Simulation summary

180° wall between polar domains on the (11-20) plane of wurtzite Ga0.567Sc0.433N, armchair inversion domain boundary, single random configuration of 240 sites by r²SCAN+rVV10 → Ga mean bond length (domain interior) 1.966 Å, Sc mean bond length (domain interior) 2.082 Å, average gallium bond length at the domain wall 1.964 Å, average scandium bond length at the domain wall 2.083 Å
anatase TiO2 with 2 Ga for Ti and 1 O vacancy in 8 formula units, lowest arrangement found, stress-free, space group C2/m by r²SCAN+rVV10 (remark: not checked against measurements; the anatase cell is probably only metastable) → mean gallium–ligand distance 1.904 Å, min. Ga bond length 1.852 Å, effective coordination number of Ga 4.7, maximum Ga displacement from the ideal position 0.30 Å, mean titanium–ligand distance 1.919 Å, min. Ti bond length 1.783 Å
rutile TiO2 with 2 Ti replaced by Ga and 1 oxygen vacancy in a supercell of 8 formula units, most energetically favorable configuration examined, (110) film epitaxially constrained to the MoO2 lattice, symmetry P1 by r²SCAN+rVV10 (remark: not checked against measurements; for one orientation of the dopants) → mean gallium–ligand distance 1.894 Å, min. Ga bond length 1.798 Å, effective coordination number of Ga 4.6, maximum Ga displacement from the ideal position 0.38 Å, mean titanium–ligand distance 1.908 Å, min. Ti bond length 1.727 Å